Calculated properties

[r²SCAN] Al7P3As4 (space group R3m), neutral Al vacancy (V_Al) (site 5 of 7), 42-atom cell (remark: doubtful: the moment doesn't fit the electron count, so bands are partly filled on this k-mesh): total spin moment m_s of the cell = 1.667 μ_B, largest on-site spin moment = 0.406 μ_B
[DD-RSH-CAM] ordered Ga0.125Al0.875P0.375As0.625 (space group Pm), neutral As vacancy (V_As) (site 4 of 5), 32-atom cell (remark: doubtful): total spin moment m_s of the cell = 1 μ_B